Computed values

formula, symmetry, case, method, remark, result
Ni2SiO4, Fd-3m, "(111) surface, ending in half a plane of Ni over 4 O", r2SCAN+U, -, surface formation energy 2.0 J/m^2
Y₄CN, Imma, "(1 1 0) facet, outermost layer Y₄CN, subsurface Y₄CN", DFT (r2SCAN), -, tensile surface stress τ averaged over in-plane directions 1.3 N/m
Sc₂Mg₂PtAuZn₂, P-4m2, "(1 1 2) facet, outermost layer Sc₂Mg₂PtAuZn₂, subsurface Sc₂Mg₂PtAuZn₂", DFT (r2SCAN), -, tensile surface stress τ averaged over in-plane directions 1.6 N/m
β-Si₃N₄, -, Ptᵢ defect, hybrid DFT (HSE06), further charges may be stable, ε(+2/+1) − Ev 0.91 eV; Ec − ε(+2/+1) 4.86 eV; ε(+1/0) − Ev 1.86 eV; Ec − ε(+1/0) 3.91 eV; ε(0/-2) − Ev 4.16 eV; Ec − ε(0/-2) 1.61 eV
TaON, C2/m, interstitial N, r2SCAN with HSE06 band edges, further charges may be stable, ε(+3/+1) − Ev 1.55 eV; Ec − ε(+3/+1) 1.83 eV; ε(+1/-1) − Ev 1.79 eV; Ec − ε(+1/-1) 1.58 eV
CsDyS₄, P4/nbm, "V_Cs defect, under the most favorable growth conditions for the defect", r2SCAN+rVV10 with HSE06 band edges, -, ΔHf (EF = E_VBM + Eg/2) -0.35 eV
Dy₃InS₆, Pnnm, "(1 1 0) facet, outermost layer In₂S₃ (out of In₂S₄), subsurface S, from the bulk band edges", DFT (r2SCAN), 4f levels left out, electron affinity 5.2 eV
LiCaP₃O₉, P-1, "V_Li[0] defect, Li-rich", DFT (r2SCAN), -, formation energy 6.6 eV
K₂TiF₆, P-3m1, "(0001) facet, outermost layer K, subsurface 3 F, from the bulk band edges", DFT (r2SCAN), -, ionization potential (IP) 8.5 eV
MgSe₂O₅, Pbcn, "F_O defect, 8d site (0.19, 0.21, 0.16)", r2SCAN with HSE06 band edges, -, ε(+1/0) − Ev 2.15 eV; Ec − ε(+1/0) 2.25 eV; ε(0/-1) − Ev 2.69 eV; Ec − ε(0/-1) 1.71 eV
Zn₄B₆O₁₂S, I-43m, "(1 1 0) facet, outermost layer half a plane of B, subsurface 2 O, from the bulk band edges", DFT (r2SCAN), -, ionization potential (IP) 8.5 eV
AgCd₂InS₄, I-42m, V_In defect, r2SCAN+rVV10 with HSE06 band edges, further charges may be stable, "ZPL energy for hole capture by the -1 charge state 0.94 eV; relaxation energy for hole capture in charge state -1 0.16 eV; emission peak energy for radiative hole capture in charge state -1 0.78 eV; spectral width of the emission at T = 300 K (h⁺ capture, initial q = -1) 0.21 eV"
Ag₂MgGeS₄, I-4, N_S defect, r2SCAN with HSE06 band edges, -, PL band width W(300 K) for electron capture by the 0 state 0.27 eV
CuSi₂P₃, Cc, "As_Si defect, Wyckoff position 4a (0.48, 0.08, 0.5)", r2SCAN with HSE06 band edges, -, ε(+1/0) − Ev 0.81 eV; Ec − ε(+1/0) 0.17 eV
InGaZnO₄, P2/m, "Hᵢ–V_Zn, alloy in an ordered configuration", DFT (r2SCAN), the host may rearrange around v_Zn–H_i(+1), ε(+1/-1) − Ev -0.18 eV
Ba₂Nd₂Co₄O₁₁, Pmmm, -, DFT (r2SCAN), -, nearest-neighbour Co–O distance 1.84 Å; nearest-neighbour Nd–O distance 2.53 Å; nearest-neighbour Ba–O distance 2.77 Å